Relaxed structures from a DFT study of a neutral N atom on Ge's site in clean Ge(001)-2×1

They can include metastable forms and reference structures, such as a clean host or a free molecule. Learned potentials proposed many of the starting structures, and made any amorphous part.

A slab (Ge111H16N), relaxed in r2SCAN+rVV10 with the first 32 atoms held:
128
Lattice="11.3144 0 0 0 11.3144 0 0 0 32.5" pbc="T T F"
H 3.415 0.586 6
H 9.072 0.586 6
H 5.071 2.242 6
H 10.728 2.242 6
H 0.586 3.415 6
H 6.244 3.415 6
H 2.242 5.071 6
H 7.899 5.071 6
H 3.415 6.244 6
H 9.072 6.244 6
H 5.071 7.899 6
H 10.728 7.899 6
H 0.586 9.072 6
H 6.244 9.072 6
H 2.242 10.728 6
H 7.899 10.728 6
Ge 4.243 1.414 7
Ge 9.9 1.414 7
Ge 1.414 4.243 7
Ge 7.072 4.243 7
Ge 4.243 7.072 7
Ge 9.9 7.072 7
Ge 1.414 9.9 7
Ge 7.072 9.9 7
Ge 0 0 8.414
Ge 5.657 0 8.414
Ge 2.829 2.829 8.414
Ge 8.486 2.829 8.414
Ge 0 5.657 8.414
Ge 5.657 5.657 8.414
Ge 2.829 8.486 8.414
Ge 8.486 8.486 8.414
Ge 1.417 1.416 9.815
Ge 7.074 1.407 9.827
Ge 4.236 4.244 9.827
Ge 9.908 4.24 9.82
Ge 1.411 7.07 9.822
Ge 7.069 7.08 9.821
Ge 4.245 9.903 9.815
Ge 9.898 9.897 9.822
Ge 2.832 0.003 11.218
Ge 0.019 2.83 11.235
Ge 5.659 2.83 11.228
Ge 2.81 5.654 11.246
Ge 8.483 5.655 11.213
Ge 5.659 8.506 11.236
Ge 11.31 8.482 11.231
Ge 8.483 11.295 11.247
Ge 4.243 1.415 12.634
Ge 9.913 1.41 12.624
Ge 7.077 4.248 12.63
Ge 4.238 7.085 12.624
Ge 9.887 7.059 12.632
Ge 1.419 9.905 12.623
Ge 1.411 4.236 12.693
Ge 7.065 9.897 12.696
Ge 0.016 0.004 14.035
Ge 8.497 2.825 14.023
Ge 5.66 5.675 14.022
Ge 2.826 8.496 14.035
Ge 5.643 0.042 14.09
Ge 2.875 2.821 14.089
Ge 11.255 5.647 14.083
Ge 8.482 8.43 14.085
Ge 1.398 7.071 15.418
Ge 9.908 9.89 15.416
Ge 1.427 1.413 15.467
Ge 7.094 1.48 15.487
Ge 9.835 4.206 15.523
Ge 4.312 4.276 15.484
Ge 7.042 7.011 15.527
Ge 4.235 9.904 15.466
Ge 2.819 5.664 16.81
Ge 11.276 8.447 16.816
Ge 8.491 11.302 16.805
Ge 2.857 0.027 16.88
Ge 0.004 2.819 16.879
Ge 5.648 8.492 16.88
Ge 5.84 3.02 16.991
Ge 8.298 5.465 17.039
Ge 9.813 1.44 18.229
N 7.044 4.217 18.201
Ge 4.275 6.987 18.235
Ge 1.383 9.869 18.246
Ge 4.329 1.498 18.269
Ge 1.437 4.267 18.253
Ge 9.858 7.03 18.273
Ge 7.095 9.923 18.252
Ge 8.283 3.005 19.445
Ge 5.792 5.413 19.453
Ge 2.834 8.442 19.648
Ge 11.226 11.279 19.642
Ge 5.705 0.048 19.66
Ge 2.838 2.834 19.655
Ge 0.057 5.716 19.663
Ge 8.503 8.505 19.663
Ge 1.38 1.375 20.946
Ge 9.837 4.285 20.874
Ge 7.065 6.969 20.879
Ge 4.252 9.915 20.955
Ge 7.068 1.52 21.084
Ge 4.292 4.186 21.091
Ge 1.444 7.103 21.16
Ge 9.884 9.884 21.159
Ge 11.241 2.809 22.252
Ge 8.49 5.662 22.35
Ge 5.624 8.405 22.268
Ge 2.817 11.309 22.345
Ge 8.484 0.054 22.536
Ge 2.87 5.647 22.539
Ge 5.658 2.827 22.624
Ge 0.007 8.493 22.613
Ge 1.248 4.251 23.809
Ge 6.912 9.912 23.81
Ge 4.261 1.26 23.936
Ge 10.028 1.407 23.906
Ge 7.051 4.403 23.941
Ge 9.944 6.922 23.93
Ge 4.389 7.023 23.92
Ge 1.389 10.047 23.943
Ge 2.11 2.13 24.638
Ge 7.801 7.806 24.64
Ge 9.194 3.543 24.702
Ge 3.528 9.165 24.667
Ge 0.431 0.47 25.505
Ge 10.924 5.204 25.498
Ge 6.121 6.137 25.53
Ge 5.236 10.82 25.462

A slab (Ge111H16N), relaxed in r2SCAN+rVV10 with the first 32 atoms held:
128
Lattice="11.3144 0 0 0 11.3144 0 0 0 32.5" pbc="T T F"
H 3.415 0.586 6
H 9.072 0.586 6
H 5.071 2.242 6
H 10.728 2.242 6
H 0.586 3.415 6
H 6.244 3.415 6
H 2.242 5.071 6
H 7.899 5.071 6
H 3.415 6.244 6
H 9.072 6.244 6
H 5.071 7.899 6
H 10.728 7.899 6
H 0.586 9.072 6
H 6.244 9.072 6
H 2.242 10.728 6
H 7.899 10.728 6
Ge 4.243 1.414 7
Ge 9.9 1.414 7
Ge 1.414 4.243 7
Ge 7.072 4.243 7
Ge 4.243 7.072 7
Ge 9.9 7.072 7
Ge 1.414 9.9 7
Ge 7.072 9.9 7
Ge 0 0 8.414
Ge 5.657 0 8.414
Ge 2.829 2.829 8.414
Ge 8.486 2.829 8.414
Ge 0 5.657 8.414
Ge 5.657 5.657 8.414
Ge 2.829 8.486 8.414
Ge 8.486 8.486 8.414
Ge 1.417 1.416 9.815
Ge 7.073 1.407 9.827
Ge 4.236 4.245 9.827
Ge 9.909 4.24 9.821
Ge 1.411 7.069 9.822
Ge 7.069 7.08 9.82
Ge 4.244 9.903 9.815
Ge 9.898 9.897 9.822
Ge 2.832 0.003 11.219
Ge 0.02 2.83 11.236
Ge 5.658 2.83 11.228
Ge 2.81 5.655 11.247
Ge 8.484 5.655 11.213
Ge 5.659 8.505 11.235
Ge 11.311 8.482 11.232
Ge 8.483 11.296 11.246
Ge 4.244 1.415 12.635
Ge 9.913 1.41 12.624
Ge 7.077 4.248 12.629
Ge 4.239 7.084 12.625
Ge 9.887 7.059 12.633
Ge 1.419 9.905 12.624
Ge 1.412 4.236 12.695
Ge 7.064 9.897 12.693
Ge 8.504 2.831 14.023
Ge 5.654 5.668 14.024
Ge 2.833 8.502 14.036
Ge 0.01 11.312 14.036
Ge 5.65 0.046 14.089
Ge 2.871 2.815 14.091
Ge 11.26 5.653 14.084
Ge 8.475 8.427 14.082
Ge 1.405 7.079 15.417
Ge 9.898 9.886 15.418
Ge 1.419 1.408 15.466
Ge 7.104 1.483 15.484
Ge 9.839 4.214 15.526
Ge 4.309 4.265 15.488
Ge 7.036 7.007 15.523
Ge 4.243 9.912 15.468
Ge 2.816 5.662 16.806
Ge 11.274 8.448 16.814
Ge 8.492 11.306 16.811
Ge 2.855 0.028 16.88
Ge 0.005 2.82 16.88
Ge 5.648 8.489 16.88
Ge 5.849 3.012 16.991
Ge 8.294 5.469 17.038
Ge 9.816 1.447 18.237
N 7.046 4.216 18.203
Ge 4.268 6.986 18.23
Ge 1.382 9.869 18.244
Ge 4.326 1.501 18.265
Ge 1.436 4.266 18.253
Ge 9.858 7.03 18.269
Ge 7.095 9.922 18.253
Ge 5.832 5.454 19.445
Ge 8.241 2.964 19.452
Ge 11.27 0.004 19.648
Ge 2.792 8.399 19.641
Ge 5.663 0.013 19.653
Ge 2.877 2.876 19.659
Ge 0.017 5.677 19.662
Ge 8.544 8.541 19.661
Ge 9.794 4.241 20.877
Ge 7.111 7.008 20.873
Ge 4.203 9.87 20.941
Ge 1.428 1.426 20.953
Ge 7.017 1.464 21.091
Ge 4.345 4.24 21.085
Ge 1.398 7.056 21.158
Ge 9.929 9.928 21.159
Ge 5.635 8.415 22.245
Ge 11.232 2.801 22.262
Ge 2.821 11.304 22.345
Ge 8.487 5.664 22.35
Ge 8.475 0.04 22.539
Ge 2.881 5.655 22.536
Ge 5.656 2.83 22.622
Ge 0.004 8.491 22.612
Ge 1.422 4.085 23.81
Ge 7.076 9.732 23.806
Ge 4.089 1.433 23.935
Ge 9.856 1.562 23.913
Ge 7.233 4.219 23.943
Ge 9.748 7.115 23.931
Ge 4.24 7.201 23.899
Ge 1.562 9.871 23.942
Ge 10.631 4.972 24.646
Ge 4.954 10.594 24.636
Ge 0.681 0.695 24.666
Ge 6.373 6.361 24.702
Ge 2.334 2.407 25.459
Ge 8.966 3.285 25.53
Ge 8.029 8.095 25.498
Ge 3.298 8.911 25.504

A slab (Ge111H16N), relaxed in r2SCAN+rVV10 with the first 32 atoms held:
128
Lattice="11.3144 0 0 0 11.3144 0 0 0 32.5" pbc="T T F"
H 3.415 0.586 6
H 9.072 0.586 6
H 5.071 2.242 6
H 10.728 2.242 6
H 0.586 3.415 6
H 6.244 3.415 6
H 2.242 5.071 6
H 7.899 5.071 6
H 3.415 6.244 6
H 9.072 6.244 6
H 5.071 7.899 6
H 10.728 7.899 6
H 0.586 9.072 6
H 6.244 9.072 6
H 2.242 10.728 6
H 7.899 10.728 6
Ge 4.243 1.414 7
Ge 9.9 1.414 7
Ge 1.414 4.243 7
Ge 7.072 4.243 7
Ge 4.243 7.072 7
Ge 9.9 7.072 7
Ge 1.414 9.9 7
Ge 7.072 9.9 7
Ge 0 0 8.414
Ge 5.657 0 8.414
Ge 2.829 2.829 8.414
Ge 8.486 2.829 8.414
Ge 0 5.657 8.414
Ge 5.657 5.657 8.414
Ge 2.829 8.486 8.414
Ge 8.486 8.486 8.414
Ge 1.413 1.413 9.805
Ge 7.066 1.447 9.839
Ge 4.242 4.242 9.813
Ge 9.867 4.249 9.834
Ge 1.448 7.066 9.839
Ge 7.072 7.072 9.805
Ge 4.249 9.867 9.834
Ge 9.902 9.902 9.813
Ge 8.484 0.009 11.212
Ge 11.308 2.832 11.199
Ge 0.009 8.484 11.212
Ge 2.832 11.308 11.198
Ge 5.646 2.888 11.275
Ge 2.888 5.646 11.275
Ge 8.424 5.668 11.262
Ge 5.668 8.424 11.262
Ge 4.236 1.407 12.604
Ge 9.876 1.452 12.605
Ge 1.407 4.236 12.604
Ge 9.898 7.068 12.602
Ge 1.452 9.876 12.605
Ge 7.068 9.898 12.602
Ge 6.904 4.419 12.797
Ge 4.42 6.904 12.797
Ge 0.015 0.014 13.997
Ge 2.891 2.891 13.993
Ge 8.438 2.885 14.028
Ge 11.302 5.646 14.008
N 5.667 5.666 13.995
Ge 2.885 8.438 14.028
Ge 8.422 8.422 13.989
Ge 5.646 11.303 14.008
Ge 4.443 4.443 15.203
Ge 6.888 6.888 15.248
Ge 1.449 1.449 15.423
Ge 7.073 1.403 15.39
Ge 9.903 4.233 15.438
Ge 1.403 7.074 15.39
Ge 4.233 9.903 15.438
Ge 9.877 9.877 15.373
Ge 5.685 2.904 16.708
Ge 2.903 5.686 16.708
Ge 2.825 0.013 16.843
Ge 0.013 2.825 16.844
Ge 8.417 5.635 16.777
Ge 5.635 8.417 16.777
Ge 11.305 8.496 16.775
Ge 8.495 11.306 16.775
Ge 9.886 1.384 18.219
Ge 4.265 1.495 18.161
Ge 7.053 4.215 18.229
Ge 1.496 4.265 18.161
Ge 4.216 7.053 18.229
Ge 9.872 7.101 18.162
Ge 1.384 9.885 18.219
Ge 7.101 9.873 18.162
Ge 5.719 0.061 19.548
Ge 0.062 5.719 19.548
Ge 8.48 2.807 19.627
Ge 2.858 2.859 19.619
Ge 5.605 5.604 19.63
Ge 2.807 8.48 19.627
Ge 8.501 8.501 19.619
Ge 11.264 11.263 19.638
Ge 1.402 1.405 20.927
Ge 9.952 4.274 20.897
Ge 7.051 7.054 20.932
Ge 4.272 9.955 20.897
Ge 7.095 1.417 21.114
Ge 4.224 4.224 21.142
Ge 1.417 7.095 21.114
Ge 9.876 9.875 21.139
Ge 2.839 0.011 22.308
Ge 0.008 2.842 22.308
Ge 8.507 5.662 22.297
Ge 5.658 8.51 22.296
Ge 5.661 2.815 22.574
Ge 2.816 5.66 22.574
Ge 11.312 8.482 22.586
Ge 8.482 11.311 22.586
Ge 4.277 1.26 23.915
Ge 10.056 1.393 23.896
Ge 1.263 4.273 23.913
Ge 7.062 4.384 23.88
Ge 9.929 6.915 23.914
Ge 4.387 7.059 23.881
Ge 6.918 9.925 23.912
Ge 1.397 10.054 23.895
Ge 2.138 2.134 24.677
Ge 9.193 3.528 24.675
Ge 7.788 7.784 24.671
Ge 3.532 9.189 24.675
Ge 0.451 0.448 25.497
Ge 10.871 5.212 25.525
Ge 6.099 6.095 25.47
Ge 5.216 10.867 25.525

A slab (Ge111H16N), relaxed in r2SCAN+rVV10 with the first 32 atoms held:
128
Lattice="11.3144 0 0 0 11.3144 0 0 0 32.5" pbc="T T F"
H 3.415 0.586 6
H 9.072 0.586 6
H 5.071 2.242 6
H 10.728 2.242 6
H 0.586 3.415 6
H 6.244 3.415 6
H 2.242 5.071 6
H 7.899 5.071 6
H 3.415 6.244 6
H 9.072 6.244 6
H 5.071 7.899 6
H 10.728 7.899 6
H 0.586 9.072 6
H 6.244 9.072 6
H 2.242 10.728 6
H 7.899 10.728 6
Ge 4.243 1.414 7
Ge 9.9 1.414 7
Ge 1.414 4.243 7
Ge 7.072 4.243 7
Ge 4.243 7.072 7
Ge 9.9 7.072 7
Ge 1.414 9.9 7
Ge 7.072 9.9 7
Ge 0 0 8.414
Ge 5.657 0 8.414
Ge 2.829 2.829 8.414
Ge 8.486 2.829 8.414
Ge 0 5.657 8.414
Ge 5.657 5.657 8.414
Ge 2.829 8.486 8.414
Ge 8.486 8.486 8.414
Ge 1.413 1.413 9.805
Ge 7.065 1.448 9.84
Ge 4.242 4.242 9.812
Ge 9.867 4.249 9.833
Ge 1.448 7.065 9.84
Ge 7.073 7.073 9.805
Ge 4.249 9.867 9.833
Ge 9.902 9.902 9.812
Ge 8.484 0.009 11.211
Ge 11.307 2.831 11.199
Ge 0.009 8.484 11.211
Ge 2.831 11.307 11.198
Ge 5.645 2.888 11.275
Ge 2.888 5.645 11.275
Ge 8.425 5.668 11.261
Ge 5.668 8.425 11.261
Ge 4.235 1.406 12.605
Ge 9.875 1.451 12.605
Ge 1.406 4.235 12.605
Ge 9.899 7.066 12.601
Ge 1.451 9.875 12.605
Ge 7.067 9.899 12.601
Ge 6.905 4.421 12.796
Ge 4.42 6.905 12.796
Ge 0.004 0.004 13.998
Ge 2.883 2.883 13.994
Ge 8.445 2.893 14.027
N 5.66 5.66 13.995
Ge 11.309 5.652 14.009
Ge 2.893 8.445 14.027
Ge 8.413 8.413 13.984
Ge 5.652 11.309 14.009
Ge 4.432 4.432 15.206
Ge 6.878 6.878 15.24
Ge 1.439 1.439 15.422
Ge 7.082 1.412 15.39
Ge 9.91 4.239 15.438
Ge 1.412 7.082 15.39
Ge 4.239 9.91 15.438
Ge 9.865 9.865 15.373
Ge 5.68 2.898 16.709
Ge 2.898 5.68 16.709
Ge 2.82 0.01 16.843
Ge 0.011 2.82 16.843
Ge 8.411 5.633 16.772
Ge 5.633 8.411 16.772
Ge 11.302 8.492 16.774
Ge 8.492 11.302 16.774
Ge 9.881 1.38 18.218
Ge 4.261 1.491 18.162
Ge 7.05 4.211 18.226
Ge 1.491 4.261 18.162
Ge 4.212 7.049 18.226
Ge 9.867 7.099 18.16
Ge 1.38 9.881 18.218
Ge 7.099 9.867 18.16
Ge 5.675 0.017 19.546
Ge 0.017 5.675 19.546
Ge 8.438 2.765 19.625
Ge 2.892 2.892 19.623
Ge 5.637 5.637 19.627
Ge 2.766 8.438 19.625
Ge 8.535 8.534 19.619
Ge 11.295 11.295 19.636
Ge 1.442 1.442 20.926
Ge 9.902 4.224 20.898
Ge 7.092 7.092 20.929
Ge 4.224 9.902 20.898
Ge 7.044 1.367 21.11
Ge 4.265 4.265 21.144
Ge 1.368 7.044 21.11
Ge 9.917 9.916 21.141
Ge 2.834 0.001 22.307
Ge 0.001 2.834 22.307
Ge 8.499 5.652 22.294
Ge 5.651 8.499 22.294
Ge 5.658 2.81 22.574
Ge 2.811 5.658 22.574
Ge 11.31 8.475 22.584
Ge 8.476 11.309 22.584
Ge 4.091 1.432 23.909
Ge 9.87 1.569 23.899
Ge 1.433 4.09 23.909
Ge 7.234 4.204 23.885
Ge 9.745 7.084 23.906
Ge 4.205 7.233 23.885
Ge 7.085 9.744 23.907
Ge 1.569 9.869 23.899
Ge 6.348 6.347 24.632
Ge 0.696 0.695 24.66
Ge 10.612 4.952 24.69
Ge 4.954 10.611 24.69
Ge 2.377 2.375 25.508
Ge 8.923 3.267 25.514
Ge 8.022 8.02 25.497
Ge 3.268 8.922 25.514

A slab (Ge111H16N, net moment 1 μB), relaxed in r2SCAN+rVV10 with the first 32 atoms held:
128
Lattice="11.3144 0 0 0 11.3144 0 0 0 32.5" pbc="T T F"
H 3.415 0.586 6
H 9.072 0.586 6
H 5.071 2.242 6
H 10.728 2.242 6
H 0.586 3.415 6
H 6.244 3.415 6
H 2.242 5.071 6
H 7.899 5.071 6
H 3.415 6.244 6
H 9.072 6.244 6
H 5.071 7.899 6
H 10.728 7.899 6
H 0.586 9.072 6
H 6.244 9.072 6
H 2.242 10.728 6
H 7.899 10.728 6
Ge 4.243 1.414 7
Ge 9.9 1.414 7
Ge 1.414 4.243 7
Ge 7.072 4.243 7
Ge 4.243 7.072 7
Ge 9.9 7.072 7
Ge 1.414 9.9 7
Ge 7.072 9.9 7
Ge 0 0 8.414
Ge 5.657 0 8.414
Ge 2.829 2.829 8.414
Ge 8.486 2.829 8.414
Ge 0 5.657 8.414
Ge 5.657 5.657 8.414
Ge 2.829 8.486 8.414
Ge 8.486 8.486 8.414
Ge 1.415 1.414 9.818
Ge 7.072 1.415 9.825
Ge 4.244 4.243 9.825
Ge 9.898 4.243 9.818
Ge 1.414 7.072 9.824
Ge 7.071 7.07 9.818
Ge 4.242 9.901 9.818
Ge 9.901 9.9 9.824
Ge 2.829 0.001 11.229
Ge 8.487 -0.001 11.235
Ge -0.001 2.828 11.223
Ge 5.66 2.832 11.24
Ge 2.828 5.658 11.237
Ge 8.482 5.654 11.229
Ge 0.001 8.487 11.239
Ge 5.656 8.485 11.223
Ge 4.241 1.413 12.644
Ge 9.906 1.417 12.642
Ge 1.407 4.238 12.64
Ge 4.247 7.077 12.642
Ge 9.893 7.066 12.641
Ge 1.42 9.906 12.649
Ge 7.067 9.894 12.639
Ge 7.075 4.247 12.658
Ge 0.005 0.008 14.06
Ge 2.819 2.823 14.052
Ge 8.5 2.829 14.063
Ge 11.305 5.649 14.051
Ge 5.655 5.669 14.065
Ge 2.841 8.494 14.059
Ge 8.474 8.477 14.052
Ge 5.656 11.309 14.052
Ge 1.413 7.069 15.44
Ge 9.894 9.895 15.445
Ge 1.419 1.417 15.489
Ge 7.08 1.404 15.454
Ge 4.228 4.246 15.453
Ge 9.907 4.241 15.493
Ge 7.067 7.078 15.495
Ge 4.251 9.908 15.488
Ge 5.653 2.824 16.837
Ge 11.312 8.48 16.84
Ge 2.834 0.003 16.91
Ge 0.02 2.836 16.92
Ge 8.478 5.65 16.903
Ge 2.808 5.659 16.864
Ge 5.662 8.506 16.921
Ge 8.491 11.299 16.869
Ge 4.269 1.445 18.294
Ge 9.903 1.387 18.286
Ge 7.034 4.214 18.281
Ge 1.434 4.269 18.341
Ge 4.205 7.072 18.277
Ge 9.922 7.079 18.276
Ge 1.393 9.875 18.276
Ge 7.098 9.922 18.341
Ge 5.678 0.06 19.738
Ge 8.447 2.778 19.673
Ge 2.903 2.873 19.739
Ge 5.601 5.636 19.67
Ge 11.3 5.689 19.74
Ge 2.777 8.457 19.707
Ge 8.544 8.479 19.721
Ge 0.004 11.287 19.707
Ge 1.459 1.419 21.039
Ge 9.849 4.203 21.045
Ge 7.054 7.038 21.015
Ge 4.225 9.908 21.026
Ge 7.101 1.435 21.236
Ge 4.254 4.31 21.249
Ge 1.4 7.061 21.212
Ge 9.931 9.888 21.187
Ge 11.31 2.807 22.398
Ge 5.601 8.423 22.363
Ge 2.906 0.06 22.47
Ge 8.29 5.479 22.466
Ge 8.532 11.289 22.627
Ge 5.866 3.056 22.687
Ge 2.793 5.693 22.703
Ge 0.026 8.508 22.655
N 7.128 4.343 23.569
Ge 6.998 9.825 23.908
Ge 9.807 1.589 23.98
Ge 1.336 4.128 23.976
Ge 9.813 7.011 23.976
Ge 4.382 7.068 23.991
Ge 4.201 1.611 24.079
Ge 1.608 9.885 24.055
Ge 0.678 0.754 24.763
Ge 4.904 10.676 24.791
Ge 10.503 4.923 24.946
Ge 7.696 7.673 24.912
Ge 8.315 3.453 25.105
Ge 6.183 5.543 25.086
Ge 2.342 2.47 25.574
Ge 3.367 8.838 25.595
